First-principles data

1. NiMg2Br6 [C2/m, #12]: r²SCAN+D3(BJ) net magnetization 0.2 μB per atom
2. OsLiF6 (10-10) surface [R-3, #148], 4.6 Å slab: HISS net magnetization 0.4 μB per atom
3. rock salt chromium(III) nitride (001) surface, 18.2 Å slab: r²SCAN+rVV10 (remark: not the ground state) net magnetization 1.5 μB per atom
4. NiS6F2 [C2/m], sheet, 2 layers: rVV10 (remark: not the ground state) net magnetization 0.2 μB per atom
5. Al3CrLa3Ge2 (10-10) surface [P-62m, #189], 12.4 Å slab: HSE06 net magnetization 0.4 μB per atom
6. WCo [R-3m], (11-20) surface, 8.0 Å film: LDA net magnetization 0.3 μB per atom
7. Mn4NbZr [P-3m1, #164]: PBEsol net magnetization 0.1 μB per atom
8. GaFe5V4 (101) surface [P4/mmm, #123], 8.4 Å slab: r2SCAN (remark: doubtful) net magnetization 0.4 μB per atom